Q: What does r2SCAN+rVV10 give for C8H10FeO4 in P-1?
A: The exfoliation energy is 9.7 meV/Å², the exfoliation energy is 7 meV/atom, the layer ionisation energy is 3.24 eV and the layer electron affinity is 2.56 eV.

Task: estimate the r2SCAN with HSE06 band edges result for chlorine substituting for sulfur in KHfS2F in P2_1/m (2e site at (0.66, 0.25, 0.37), most favorable growth conditions for the defect).
Answer: formation energy with Fermi level in mid gap -0.50 eV

Q: What does DFT-r2SCAN give for the (010) surface of LaRh3Si2 in Imma (ending in LaRh over Si and, on the other side, ending in Si over 2 Rh)?
A: The mean surface energy is 1.90 J/m² and the mean tensile surface stress averaged over directions is 1.4 N/m.

Task: estimate the r2SCAN with HSE06 band edges result for interstitial silicon in Ba5Si2N6 in P2_12_12_1.
Answer: transition level above valence band (+1/0) 1.79 eV and transition level below conduction band (+1/0) 0.69 eV

Q: What does DFT-r2SCAN give for the (10-14) surface plane of Ba4Ir3TaO12 in R-3m (terminated by a half-occupied layer of Ba2O2, with Ir beneath, from the bulk band edges)?
A: The electron affinity is 2.66 eV.

Task: estimate the DFT-HSE06 result for the (001) surface of Tl2Te3 in C2/c (ending in half a plane of Te over Te and Tl, from the bulk band edges).
Answer: ionization energy 4.92 eV

Q: What does r2SCAN with HSE06 band edges give for Li on Zn's site in ZnGa2Se4 in P-42m (in the growth that favours it most) (remark: further charges may be stable)?
A: The formation energy with Fermi level at valence band top (charge 0) is 0.78 eV and the formation energy with Fermi level at valence band top (charge -1) is 1.39 eV.

Task: estimate the DFT-HSE06 result for the (0 0 1) surface plane of scheelite calcium tungstate (terminated by 2 O, with CaW beneath, from the bulk band edges).
Answer: ionization energy 8.69 eV

Q: What does r2SCAN+rVV10 with HSE06 band edges give for nitrogen substituting for sulfur in Cd2SeS in P3m1 (growth conditions giving the lowest defect formation energy)?
A: The formation energy with Fermi level in mid gap is 2.96 eV.

Q: What does r2SCAN with HSE06 band edges give for C on O's site in cubic La2O3 in Ia-3?
A: The unpaired electrons (charge +4) is 0.00, the unpaired electrons (charge +2) is 0.00, the unpaired electrons (charge +1) is 1, the unpaired electrons (charge 0) is 0.00, the unpaired electrons (charge -1) is 1 and the unpaired electrons (charge -2) is 0.00.

Task: estimate the r2SCAN with HSE06 band edges result for aluminum substituting for zinc in ZnGaON in Pca2_1.
Answer: transition level above valence band (+1/0) 2.65 eV and transition level below conduction band (+1/0) 0.03 eV

Q: What does r2SCAN with HSE06 band edges give for strontium substituting for silver in triclinic silver dimolybdate (2i site at (0.23, 0.73, 0.54), in equilibrium with the host's decomposition products) (remark: further charges may be stable)?
A: The formation energy with Fermi level at valence band top (charge +1) is -0.65 eV and the formation energy with Fermi level at valence band top (charge 0) is 1.87 eV.